DFT results

1. AgAuAl2O4 in P-6m2, at 300 K: r2SCAN frequency ω at which the normalized cumulative κL of 100 nm grains reaches 50% 162 1/cm, frequency ω at which the normalized cumulative κL of 100 nm grains reaches 90% 392 1/cm
2. Ag1 Cr1 S4 Zr1 in #74, temperature: 600 K: r2SCAN frequency ω at which the normalized cumulative κL of 100 nm grains reaches 50% 46 1/cm, frequency ω at which the normalized cumulative κL of 100 nm grains reaches 90% 182 1/cm
3. Au2 O16 S4 Y1 in #12, temperature: 300 K: r2SCAN frequency ω at which the normalized cumulative κL of 100 nm grains reaches 50% 53 1/cm, frequency ω at which the normalized cumulative κL of 100 nm grains reaches 90% 303 1/cm
4. NiCo3O8 in R-3m, at 300 K: r²SCAN+U+rVV10 frequency ω at which the normalized cumulative κL of 100 nm grains reaches 50% 178 1/cm, frequency ω at which the normalized cumulative κL of 100 nm grains reaches 90% 364 1/cm
5. B2 Eu3 O6 in #15, temperature: 300 K: r2SCAN frequency ω at which the normalized cumulative κL of 100 nm grains reaches 50% 51 1/cm, frequency ω at which the normalized cumulative κL of 100 nm grains reaches 90% 128 1/cm
6. O4 Sn3 in #135, temperature: 300 K: r2SCAN frequency ω at which the normalized cumulative κL of 100 nm grains reaches 50% 51 1/cm, frequency ω at which the normalized cumulative κL of 100 nm grains reaches 90% 234 1/cm
7. Ga3 O14 Sb1 Si2 Sr3 in #150, temperature: 600 K: r2SCAN frequency ω at which the normalized cumulative κL of 100 nm grains reaches 50% 70 1/cm, frequency ω at which the normalized cumulative κL of 100 nm grains reaches 90% 453 1/cm
8. Au1 Cd1 Cs1 S2 in #67, temperature: 300 K: r²SCAN+rVV10 frequency ω at which the normalized cumulative κL of 100 nm grains reaches 50% 34 1/cm, frequency ω at which the normalized cumulative κL of 100 nm grains reaches 90% 99 1/cm
9. La3AuGeSe7 in P63, at 600 K: r²SCAN+rVV10 frequency ω at which the normalized cumulative κL of 100 nm grains reaches 50% 32 1/cm, frequency ω at which the normalized cumulative κL of 100 nm grains reaches 90% 85 1/cm
10. Gd1 O6 Y3 in #5, temperature: 300 K: r2SCAN frequency ω at which the normalized cumulative κL of 100 nm grains reaches 50% 68 1/cm, frequency ω at which the normalized cumulative κL of 100 nm grains reaches 90% 158 1/cm
11. MgNi4O8 in R-3m, at 300 K: r²SCAN+U frequency ω at which the normalized cumulative κL of 100 nm grains reaches 50% 131 1/cm, frequency ω at which the normalized cumulative κL of 100 nm grains reaches 90% 339 1/cm
12. Ba1 Ca1 O9 P2 V1 in #14, temperature: 600 K: r²SCAN+U frequency ω at which the normalized cumulative κL of 100 nm grains reaches 50% 54 1/cm, frequency ω at which the normalized cumulative κL of 100 nm grains reaches 90% 385 1/cm